Calculations on the Frank partial at the edge of a vacancy-type faulted loop in C (Fd-3m) (Burgers vector 1/3⟨111⟩, line along ⟨110⟩, fault plane (111), core structure: 5/7 ring, with every atom fourfold, dipole array with cores 11 Å apart) with dielectric-dependent r2SCAN hybrid on r2SCAN geometries (remark: the same calculation in r2SCAN missed its lab check; the structures' cores lie at unlike spacings) yield an excess core energy per unit length over the most stable r2SCAN core structure of 0.263 eV/Å.

Calculations on the perfect dislocation with an angle of 60° between Burgers vector and line direction in GaSb (F-43m) (Burgers vector 1/2⟨110⟩, line along ⟨110⟩, glide plane (111), core structure: Ga core: glide set, with a 5/7 ring and a single period; Sb core: glide set, with a 5/7 ring and its core atoms paired along the line, dipole array with cores 21 Å apart) with HSE06 on r2SCAN geometries (remark: the same calculation in r2SCAN missed its lab check) yield an E_core − E_core(lowest structure in r2SCAN), Ga/Sb core average of 0.021 eV/Å.